{"compound": "Rb2MoF4Br2", "space_group": "I4/mmm, tetragonal", "method": "r²SCAN", "remark": "doubtful", "hole mass (harmonic mean over directions) [m_e]": 2.541}
{"compound": "Na2BiInS4", "space_group": "P2/m, monoclinic", "method": "r²SCAN", "hole mass (harmonic mean over directions) [m_e]": 0.871}
{"compound": "ordered AgCd0.5Zn1.5Al0.5Ga0.5S4", "space_group": "P1, triclinic", "method": "PBEsol", "hole mass (harmonic mean over directions) [m_e]": 0.503, "shear modulus (Hill average) [GPa]": 25.42, "Young's modulus (Hill average) [GPa]": 68.31, "highest zone-centre vibration of the computed cell [cm⁻¹]": 435.0, "energy of mixing from Ag2CdZn3Ga2S8 and Ag2CdZn3Al2S8 in the P1 structure [meV/atom]": 0.318, "Poisson's ratio (Hill average)": 0.344}
{"compound": "FrScTe2", "space_group": "P6_3/mmc, hexagonal", "method": "r²SCAN", "hole mass (harmonic mean over directions) [m_e]": 0.384}
{"compound": "K2TeO3", "space_group": "Cc, monoclinic", "method": "LDA", "hole mass (harmonic mean over directions) [m_e]": 2.883}
{"compound": "Cs2BaCd2O4", "space_group": "C2/m, monoclinic", "method": "r²SCAN", "remark": "doubtful", "hole mass (harmonic mean over directions) [m_e]": 2.038}
{"compound": "Al3GaGeSb2Te", "space_group": "Cm, monoclinic", "method": "PBEsol", "hole mass (harmonic mean over directions) [m_e]": 0.165, "shear modulus (Hill average) [GPa]": 29.00, "Young's modulus (Hill average) [GPa]": 73.54, "highest zone-centre vibration of the computed cell [cm⁻¹]": 352.2, "energy of mixing from Ga4GeSb2Te and Al4GeSb2Te in the I-42m structure [meV/atom]": 1.703, "Poisson's ratio (Hill average)": 0.268}
{"compound": "ordered Hg0.2Zn0.8S0.2Se0.8", "space_group": "R3m, rhombohedral", "method": "r2SCAN+SOC", "hole mass (harmonic mean over directions) [m_e]": 0.258}
{"compound": "AgScS2", "space_group": "P-4m2, tetragonal", "method": "r2SCAN+SOC", "hole mass (harmonic mean over directions) [m_e]": 1.150}
{"compound": "BNbO4", "space_group": "I-4, tetragonal", "method": "HSEsol", "remark": "doubtful", "hole mass (harmonic mean over directions) [m_e]": 1.997}
{"compound": "ordered Cu2ZnSi0.5Ge0.5S4", "space_group": "Pm, monoclinic", "method": "r²SCAN", "hole mass (harmonic mean over directions) [m_e]": 0.659}
{"compound": "ordered Rb0.25Li1.75O", "space_group": "P-43m, cubic", "method": "r²SCAN", "hole mass (harmonic mean over directions) [m_e]": 2.345}